ZrNb₂MoS₈ (space group #156) by rev-vdW-DF2 => ΔE_f -1.2 eV per atom
Na₆SnS₄ (space group #186) by DFT (r2SCAN) => ΔE_f -1.0 eV per atom